Computed values

orthorhombic Mg$_2$BeTe$_3$ (Cmc2$_1$) was studied in r²SCAN+rVV10, where its volume equals 29.3 A^3/atom.

rhombohedral KScSeS (R3m) was studied in the study of doping limits (r²SCAN, against HSE06's band edges), where its p-type doping limit relative to the valence band maximum equals -0.33 eV, its E$_C$ − E$_F$ at the n-type doping limit equals -0.55 eV and its higher of the two doping limits, each measured into the gap from its band edge equals -0.33 eV.

Within HSE06, orthorhombic Cs$_2$SiP$_2$ (Ibam) is found to have a calculated E$_{gap}$ of 2.03 eV.

Within r²SCAN+rVV10, tetragonal BaTa$_{10}$W$_{12}$As$_4$ (P4/mmm) is found to have a G-modulus of 80 GPa and an elastic modulus (E) of 206 GPa.

Within r²SCAN+rVV10, tetragonal Ca$_3$YCu$_3$O$_6$Cl$_2$ (I4mm) is found to have a G-modulus of 51 GPa and an elastic modulus (E) of 131 GPa.

rhombohedral Fe$_3$ZnC (R$\bar{3}$m) was studied in r2SCAN, where its G-modulus equals 93 GPa and its elastic modulus (E) equals 234 GPa.

Within r2SCAN, tetragonal Hf$_2$Ge$_2$AsTe (P4mm) is found to have a net magnetization of 0.00 μB per atom.

Within r²SCAN+U+rVV10, monoclinic Mn$_2$Ti$_2$F$_{15}$ (P2$_1$) (remark: the magnetic order is undecided) is found to have a max. atomic moment of 3.26 μ_B, a saturation magnetic polarisation J$_s$ of 0.29 T and a magnetic energy difference ΔE = E$_{other}$ − E$_{FM}$ (lowest-energy other order) of 0.0 meV per magnetic atom.

rhombohedral ScInO$_3$ (R$\bar{3}$) was studied in HSE06, where its HSE06 Fermi surface complexity factor for electrons equals 1, its HSE06 conduction-band effective mass in the light-mass direction equals 0.40 mₑ, its effective mass m* of electrons along the axis of largest mass from the HSE06 hybrid functional equals 0.49 mₑ, its minimum vertical separation between the two lowest conduction bands near the CBM (HSE06) equals 2.05 eV, its assured electron complexity factor (HSE06) equals 1 and its assured electron density-of-states effective mass (HSE06) equals 0.45 mₑ.

Within RPBE, a hexagonal Li$_2$CuP(0001) slab (P6$_3$/mmc) is found to have an adsorption energy of intact H$_2$O (RPBE) of -0.40 eV.

orthorhombic YFe$_2$O$_5$ (Pbam) was studied in r²SCAN+U, where its calculated E$_{gap}$ equals 0.06 eV.

Within r²SCAN+rVV10, monoclinic BaGaThN$_3$ (C2/c) is found to have a G-modulus of 58 GPa and an elastic modulus (E) of 149 GPa.

brizziite (sodium antimonate) (spin polarization neglected) was studied in r2SCAN, where its bulk elastic modulus equals 85 GPa.

rhombohedral ZnBeTe$_2$ (R3m) was studied in HSEsol, where its calculated smallest direct gap equals 2.98 eV, its calculated SOC-corrected band gap equals 2.13 eV, its theoretical density equals 5.50 g cm⁻³ and its energy above the lowest-energy combination of other phases equals 33 meV atom⁻¹.

Within r²SCAN+rVV10, hexagonal GeTaSe$_2$ (P$\bar{6}$m2) is found to have a G-modulus of 31 GPa and an elastic modulus (E) of 82 GPa.

Within r2SCAN, monoclinic MgZr$_2$O$_5$ (C2/c) is found to have a bulk elastic modulus of 157 GPa.

Within r2SCAN, a rhombohedral ordered TiSe$_{1.5}$S$_{0.5}$(01$\bar{1}$2) slab (R$\bar{3}$m) (remark: on the TiSeS side of (01−12), with the saddle 0.01 eV below the gas) is found to have an activation barrier E$_a$ for dissociative adsorption of H$_2$O(g) calculated with the r2SCAN functional of 0.00 eV.

an orthorhombic Co$_2$FeSi(2 2 1) slab (Cmcm) was studied in r2SCAN, where its work function Φ equals 4.88 eV.

KTbCl4 (P4/nbm) was studied in HSE06 (remark: 4f levels left out), where its calculated smallest direct gap equals 4.79 eV.

Interstitial hydrogen in monoclinic ordered ScGa$_{0.5}$Al$_{0.5}$Te$_3$ (Cm) was studied in r²SCAN, against HSE06's band edges, where its donor ionization energy equals 0.50 eV, its distance of the deepest charge transition level from the closer band edge equals 0.40 eV, its acceptor CTL w.r.t. VBM equals 0.40 eV and its defect formation energy of interstitial hydrogen in the +1 charge state for E$_F$ at the top of the valence band equals 0.75 eV.

Within r2SCAN, an orthorhombic UTaN$_3$(1 2 1) slab (Pnma) is found to have a work function Φ of 4.12 eV.

a monoclinic La$_4$IrO$_7$(2 0 $\bar{1}$) slab (C2/m) was studied in r2SCAN, where its non-dissociative H$_2$ adsorption energy with the r2SCAN functional equals -0.09 eV.

rhombohedral Tl$_2$Ba$_2$O$_3$ (R$\bar{3}$m) was studied in HSE06, where its calculated E$_{gap}$ equals 2.69 eV.

Within r²SCAN+rVV10, HgNbS2 (P63/mmc) is found to have a theoretical density of 7.12 g cm⁻³, an energy above the lowest-energy combination of other phases of 21 meV atom⁻¹, a cohesive energy per atom of 4.34 eV atom⁻¹ and a N(E$_F$) of 0.53 per eV per atom.

trigonal ScGeSe (P$\bar{3}$m1) was studied in HSE06+D3, where its formation energy equals -1.08 eV atom⁻¹.

L10-ordered MnGa (elements: metals) was studied in r2SCAN, where its minimum anti-site pair energy equals 1.05 eV.

Within r²SCAN+rVV10, Nb2PdS6 (C2/m) is found to have a theoretical density of 4.60 g cm⁻³, an energy above the lowest-energy combination of other phases of -11 meV atom⁻¹, a cohesive energy per atom of 5.02 eV atom⁻¹ and a N(E$_F$) of 0.14 per eV per atom.

an orthorhombic MoB$_2$O$_6$(0 1 1) slab (Pnma) was studied in r2SCAN, where its E$_{surf}$ equals 0.26 J/m².

Within r²SCAN+rVV10, with faces that a learned potential relaxed and DFT didn't, trigonal Li$_4$Ba$_2$Cu$_{11}$ (P$\bar{3}$m1) is found to have a 5 nm particle formation energy from slabs optimized with a machine learning potential rather than DFT of 0.114 eV atom⁻¹.

Within r²SCAN+rVV10, cubic RbNa$_2$BiTe$_3$ (P2$_1$3) is found to have a calculated E$_{gap}$ of 1.84 eV.

Within HSE06+TS (on r²SCAN+rVV10's structures), NaSnP (P63mc) (scheme: MBD-FI, parts: layers) (remark: unreliable with an alkali metal) is found to have an E$_{exf}$ (HSE06+TS) of 100.9 meV/Å^2.

Lu4MgAl6O16 (C2/m) was studied in r2SCAN, where its theoretical density equals 5.83 g cm⁻³, its energy above the lowest-energy combination of other phases equals 80 meV atom⁻¹ and its cohesive energy per atom equals 6.63 eV atom⁻¹.